DFT results

According to B2GP-PLYP-D3(BJ)//ωB97X-D3(BJ), the gas-phase dissociative electron attachment e⁻ + Sn(CH2Ph)Cl3 → SnCl3⁻ + CH2Ph (remark: not checked against measurements; spin-contaminated) has a 0 K thermochemical threshold energy of -1.54 eV.
According to PBE0-D3(BJ)//ωB97X-D3(BJ), the gas-phase ion-pair formation e⁻ + Ga(CH2tBu)Cl2 → Ga(CH2tBu)Cl⁺ + Cl⁻ + e⁻ (remark: not checked against measurements) has a 0 K thermochemical threshold energy of 7.34 eV.
At the B2GP-PLYP-D3(BJ)//ωB97X-D3(BJ) level, the reaction In(NCO)₂(g) + e⁻ → In(NCO)(g) + NCO⁺(g) + 2e⁻ (remark: not checked against measurements) shows a 0 K thermochemical threshold energy of 13.46 eV.
According to CCSD(T)//ωB97X-D3(BJ), the gas-phase dissociative ionization e⁻ + SiH2(PMe3) → SiH2⁺ + PMe3 + 2 e⁻ (remark: not checked against measurements) has a 0 K thermochemical threshold energy of 10.71 eV.
According to ωB97M-V//ωB97X-D3(BJ), dissociative ionization of gaseous SiHClBr₂ into SiHBr₂ + Cl⁺ + 2 e⁻ by electron impact (remark: not checked against measurements) has a 0 K thermochemical threshold energy of 17.66 eV.
At the B2GP-PLYP-D3(BJ)//ωB97X-D3(BJ) level, gas-phase dissociative attachment (e + Ru(CO)(PH₃) → PH₃ + Ru(CO)⁻) (remark: not checked against measurements; a ground state's spin is unsure; spin-contaminated) shows a 0 K thermochemical threshold energy of 0.31 eV.
At the ωB97M-V//ωB97X-D3(BJ) level, the gas-phase ion-pair formation e⁻ + Ga(OEt) → Ga⁺ + OEt⁻ + e⁻ (remark: not checked against measurements) shows a 0 K thermochemical threshold energy of 8.35 eV.
According to B2GP-PLYP-D3(BJ)//ωB97X-D3(BJ), the gas-phase ion-pair formation e⁻ + tBuNH2 → tBu⁺ + NH2⁻ + e⁻ (parent molecule: tert-butylamine) (remark: not checked against measurements) has a 0 K thermochemical threshold energy of 9.56 eV.
According to r2SCAN-D4//ωB97X-D3(BJ), the gas-phase ion-pair formation e⁻ + AlCl2(dmp) → AlCl(dmp)⁺ + Cl⁻ + e⁻ (dmp: 3-dimethylaminopropyl) (remark: not checked against measurements) has a 0 K thermochemical threshold energy of 7.12 eV.
According to ωB97M-V//ωB97X-D3(BJ), the gas-phase dissociative ionization e⁻ + GeH3(OiPr) → GeH3 + OiPr⁺ (rearranged) + 2 e⁻ (remark: not checked against measurements) has a 0 K thermochemical threshold energy of 9.26 eV.
According to ωB97M-V//ωB97X-D3(BJ), the gas-phase dissociative electron attachment e⁻ + FNO2 → FNO⁻ (much stretched) + O (remark: not checked against measurements) has a 0 K thermochemical threshold energy of 1.64 eV.
According to CCSD(T)//ωB97X-D3(BJ), gas-phase dissociative attachment (e + IrF(CO)₂ → CO + IrF(CO)⁻) (remark: not checked against measurements) has a 0 K thermochemical threshold energy of -0.64 eV.
At the B2GP-PLYP-D3(BJ)//ωB97X-D3(BJ) level, the gas-phase dissociative ionization e⁻ + BHMeCl → BHMe + Cl⁺ + 2 e⁻ (remark: not checked against measurements) shows a 0 K thermochemical threshold energy of 18.16 eV.
According to ωB97M-V//ωB97X-D3(BJ), the gas-phase dissociative electron attachment e⁻ + As(SiMe3)Cl2 → As(SiMe3)Cl + Cl⁻ (remark: not checked against measurements) has a 0 K thermochemical threshold energy of -0.34 eV.
At the PBE0-D3(BJ)//ωB97X-D3(BJ) level, the gas-phase DEA reaction IrHF + e⁻ → IrF + H⁻ (remark: not checked against measurements; includes a large, rough spin-orbit shift; a ground state's spin is unsure) shows a 0 K thermochemical threshold energy of 2.28 eV.
At the B2GP-PLYP-D3(BJ)//ωB97X-D3(BJ) level, the gas-phase dissociative ionization e⁻ + GeH3(OMe) → GeH2(OMe) + H⁺ + 2 e⁻ (remark: not checked against measurements) shows a 0 K thermochemical threshold energy of 17.03 eV.
According to ωB97M-V//ωB97X-D3(BJ), the gas-phase dissociative ionization e⁻ + IrCp(PH3) → Ir(PH3)⁺ + Cp + 2 e⁻ (remark: not checked against measurements) has a 0 K thermochemical threshold energy of 10.50 eV.
At the r2SCAN-D4//ωB97X-D3(BJ) level, the gas-phase dissociative electron attachment e⁻ + YBr2 → YBr + Br⁻ (remark: not checked against measurements) shows a 0 K thermochemical threshold energy of 1.46 eV.
At the r2SCAN-D4//ωB97X-D3(BJ) level, dissociative ionization of gas-phase GeCl₂I by electron impact to give GeCl₂⁺ + I + 2e⁻ (remark: not checked against measurements) shows a 0 K thermochemical threshold energy of 10.98 eV.
At the CCSD(T)//ωB97X-D3(BJ) level, the polar dissociation of an isolated AsCl₂(SH) molecule to AsCl(SH)⁺ and Cl⁻ by electron impact (remark: not checked against measurements) shows a 0 K thermochemical threshold energy of 7.52 eV.
According to CCSD(T)//ωB97X-D3(BJ), dissociative ionization of gas-phase ZnCl₂(CO) by electron impact to give ZnCl(CO)⁺ + Cl + 2e⁻ (remark: not checked against measurements) has a 0 K thermochemical threshold energy of 11.58 eV.
At the B2GP-PLYP-D3(BJ)//ωB97X-D3(BJ) level, the gas-phase ion-pair formation e⁻ + GaF3(PMe3) → GaF2(PMe3)⁺ + F⁻ + e⁻ (remark: not checked against measurements) shows a 0 K thermochemical threshold energy of 8.44 eV.
According to PBE0-D3(BJ)//ωB97X-D3(BJ), dissociative ionization of gas-phase CHBr by electron impact to give CH⁺ + Br + 2e⁻ (remark: a ground state's spin is unsure) has a 0 K thermochemical threshold energy of 14.43 eV.
At the B2GP-PLYP-D3(BJ)//ωB97X-D3(BJ) level, dissociative ionization of gaseous TiI₂ into TiI + I⁺ + 2 e⁻ by electron impact (remark: not checked against measurements; includes a large, rough spin-orbit shift) shows a 0 K thermochemical threshold energy of 13.98 eV.
According to ωB97M-V//ωB97X-D3(BJ), the gas-phase dissociative ionization e⁻ + Hmmp → mmp⁺ (rearranged) + H + 2 e⁻ (parent molecule: 1-methoxy-2-methyl-2-propanol, mmp: 1-methoxy-2-methyl-2-propoxyl radical) has a 0 K thermochemical threshold energy of 9.95 eV.
According to PBE0-D3(BJ)//ωB97X-D3(BJ), the dissociative attachment process e + LaBr₃ → Br + LaBr₂⁻ in the gas phase (remark: not checked against measurements) has a 0 K thermochemical threshold energy of 3.42 eV.
At the PBE0-D3(BJ)//ωB97X-D3(BJ) level, the gas-phase ion-pair formation e⁻ + TiCl4(PMe3) → TiCl4⁻ + PMe3⁺ + e⁻ (remark: not checked against measurements) shows a 0 K thermochemical threshold energy of 5.69 eV.
At the B2GP-PLYP-D3(BJ)//ωB97X-D3(BJ) level, the gas-phase ion-pair formation e⁻ + SnEt2Cl → SnEtCl⁻ + C2H5⁺ + e⁻ (remark: not checked against measurements) shows a 0 K thermochemical threshold energy of 8.07 eV.
According to PBE0-D3(BJ)//ωB97X-D3(BJ), the gas-phase dissociative ionization e⁻ + Me2C=CH2 → CH3C(CH)CH3⁺ (rearranged) + H + 2 e⁻ (parent molecule: isobutene) has a 0 K thermochemical threshold energy of 11.69 eV.
At the PBE0-D3(BJ)//ωB97X-D3(BJ) level, the gas-phase dissociative electron attachment e⁻ + Hdmae → NMe2⁻ + CH2CH2OH (parent molecule: 2-dimethylaminoethanol) (remark: not checked against measurements) shows a 0 K thermochemical threshold energy of 2.84 eV.
According to PBE0-D3(BJ)//ωB97X-D3(BJ), the gas-phase dissociative ionization e⁻ + MgCl(OEt) → Mg(OEt)⁺ + Cl + 2 e⁻ (remark: not checked against measurements) has a 0 K thermochemical threshold energy of 12.02 eV.
At the PBE0-D3(BJ)//ωB97X-D3(BJ) level, the gas-phase dissociative electron attachment e⁻ + Rh(acac)(C2H4)2 → Rh(C2H4)2⁻ + acac (acac: acetylacetonato) (remark: not checked against measurements) shows a 0 K thermochemical threshold energy of 2.63 eV.